DFT results

We ran r2SCAN meta-GGA on Ga3AlN2P2 [Cmm2, no. 35] (remark: doubtful: differences from other cells or methods may come from unequal k-meshes, smearings or other settings) and found that its frequency of the lowest Γ-point optical mode (negative values denote imaginary frequencies) is 129.3 cm⁻¹.
When HfPd2Al [P63/mmc] is calculated with PBEsol+DMFT, the largest paramagnetic-state d-shell local moment at long times is 0.000 μB, the largest instantaneous d-shell magnetic moment is 0.782 μB and the quasiparticle mass enhancement is 1.006.
We ran HISS on Pd3AgCu2 [P-3m1, no. 164] (sheared by +3.6% between the [11-20] and [0001] axes) and found that its calculated band gap Eg is 0.00 eV.
When Zn5Se3STe [Cm, no. 8] is calculated with r2SCAN meta-GGA, the compression modulus is 64 GPa.